Task: estimate the r²SCAN+U result for CaVSi4O11 in No. 33 (remark: the magnetic order is undecided).
Answer: max. atomic moment 0.71 μB, saturation magnetization 0.00 T and energy change from FM to the most stable non-FM ordering 0.0 meV per magnetic atom

Task: estimate the r2SCAN meta-GGA result for the Li-Mn-Al compound LiMn2Al8 in No. 8.
Answer: max. atomic moment 2.55 μB, saturation magnetization 0.00 T, absolute DOS spin polarization at E_F 0.00 % and energy change from FM to the most stable non-FM ordering -62 meV per magnetic atom

Q: What does HSE06 hybrid DFT give for Zn2Ni3SbO8 in No. 12?
A: The max. atomic moment is 1.69 μB, the saturation magnetization is 0.00 T and the energy change from FM to the most stable non-FM ordering is -3 meV per magnetic atom.

Task: estimate the r²SCAN+rVV10 result for VMo2O6 in P42/mnm.
Answer: max. atomic moment 1.12 μB, saturation magnetization 0.00 T and energy change from FM to the most stable non-FM ordering -20 meV per magnetic atom

Task: estimate the r2SCAN meta-GGA result for the Ce-Cu-Ag-In compound CeCuAgIn in No. 216 (remark: the magnetic order is undecided).
Answer: max. atomic moment 0.93 μB, saturation magnetization 0.00 T, absolute DOS spin polarization at E_F 0.00 % and energy change from FM to the most stable non-FM ordering -2 meV per magnetic atom

Q: What does r2SCAN meta-GGA give for α-Sr2Cu(BO3)2 (remark: the magnetic order is undecided)?
A: The max. atomic moment is 0.66 μB, the saturation magnetization is 0.09 T and the energy change from FM to the most stable non-FM ordering is 0.0 meV per magnetic atom.

Q: What does r2SCAN meta-GGA give for hcp Sc in P63/mmc?
A: The max. atomic moment is 0.45 μB, the saturation magnetization is 0.32 T, the absolute DOS spin polarization at E_F is 16 % and the energy change from FM to the most stable non-FM ordering is 13.5 meV per magnetic atom.

Q: What does r2SCAN meta-GGA give for the calcium copper niobium fluoride Ca7CuNb8F48 in No. 2 (remark: the magnetic order is undecided)?
A: The max. atomic moment is 0.46 μB, the saturation magnetization is 0.07 T, the absolute DOS spin polarization at E_F is 100 % and the energy change from FM to the most stable non-FM ordering is 1 meV per magnetic atom.

Task: estimate the r2SCAN meta-GGA result for the zirconium iron nitride Zr4FeN2 in No. 63.
Answer: max. atomic moment 1.82 μB, saturation magnetization 0.00 T, absolute DOS spin polarization at E_F 0.00 % and energy change from FM to the most stable non-FM ordering -21 meV per magnetic atom

Task: estimate the r2SCAN meta-GGA result for the thallium niobium oxide Tl4Nb4O13 in No. 160.
Answer: max. atomic moment 0.57 μB, saturation magnetization 0.08 T and absolute DOS spin polarization at E_F 11 %

Task: estimate the r2SCAN meta-GGA result for the Ce-Ni compound CeNi in No. 63.
Answer: max. atomic moment 0.73 μB, saturation magnetization 0.25 T, absolute DOS spin polarization at E_F 57 % and energy change from FM to the most stable non-FM ordering 5 meV per magnetic atom

Q: What does r2SCAN meta-GGA give for the Ti-In compound Ti5In3 in No. 123 (remark: the magnetic order is undecided)?
A: The max. atomic moment is 1.10 μB, the saturation magnetization is 0.00 T and the absolute DOS spin polarization at E_F is 0.00 %.

Task: estimate the r²SCAN+U result for the nickel cobalt rhodium oxide Ni8CoRh15O32 in No. 8 (remark: the magnetic order is undecided).
Answer: max. atomic moment 2.59 μB, saturation magnetization 0.00 T, absolute DOS spin polarization at E_F 42 % and energy change from FM to the most stable non-FM ordering -6 meV per magnetic atom

Task: estimate the r²SCAN+rVV10 result for Pd(BF4)F in No. 85.
Answer: max. atomic moment 1.34 μB, saturation magnetization 0.00 T and energy change from FM to the most stable non-FM ordering -155 meV per magnetic atom

Q: What does r2SCAN meta-GGA give for Ba8Zn7Tc(CO3)8F16 in No. 174?
A: The max. atomic moment is 3.29 μB and the saturation magnetization is 0.07 T.

Task: estimate the r2SCAN meta-GGA result for Sr3LaAl3TaO12 in No. 38 (remark: the magnetic order is undecided).
Answer: max. atomic moment 0.14 μB, saturation magnetization 0.05 T, absolute DOS spin polarization at E_F 79 % and energy change from FM to the most stable non-FM ordering 2 meV per magnetic atom

Q: What does r²SCAN+U+rVV10 give for CrCl2F in No. 71?
A: The max. atomic moment is 2.41 μB, the saturation magnetization is 0.00 T and the energy change from FM to the most stable non-FM ordering is -21 meV per magnetic atom.

Q: What does HSEsol give for vanadium tetraphosphide (VP4) in No. 15?
A: The max. atomic moment is 1.82 μB and the saturation magnetization is 0.00 T.

Q: What does r2SCAN meta-GGA give for the Gd-Mg-Co compound Gd2MgCo2 in No. 65?
A: The max. atomic moment is 7.29 μB, the saturation magnetization is 1.36 T, the absolute DOS spin polarization at E_F is 32 % and the energy change from FM to the most stable non-FM ordering is -92 meV per magnetic atom.

Q: What does DFT (PBEsol) give for the indium iridium oxide InIrO4 in No. 65?
A: The max. atomic moment is 0.46 μB, the saturation magnetization is 0.00 T, the absolute DOS spin polarization at E_F is 0.00 % and the energy change from FM to the most stable non-FM ordering is -33 meV per magnetic atom.

Q: What does r2SCAN meta-GGA give for the calcium tin niobium oxide Ca7Sn16NbO32 in No. 8 (remark: the magnetic order is undecided)?
A: The max. atomic moment is 1.19 μB, the saturation magnetization is 0.04 T and the energy change from FM to the most stable non-FM ordering is -1 meV per magnetic atom.

Q: What does r²SCAN+U give for GaV2O6 in Cm (remark: the magnetic order is undecided)?
A: The max. atomic moment is 0.69 μB, the saturation magnetization is 0.10 T and the energy change from FM to the most stable non-FM ordering is 0.0 meV per magnetic atom.

Q: What does r²SCAN+rVV10 give for the calcium europium nitride CaEuN2 in No. 12?
A: The max. atomic moment is 6.32 μB, the saturation magnetization is 0.00 T, the absolute DOS spin polarization at E_F is 0.00 % and the energy change from FM to the most stable non-FM ordering is -33 meV per magnetic atom.

Q: What does r2SCAN meta-GGA give for the lanthanum tin oxide La6Sn3O2 in No. 12?
A: The max. atomic moment is 0.04 μB, the saturation magnetization is 0.04 T and the absolute DOS spin polarization at E_F is 14 %.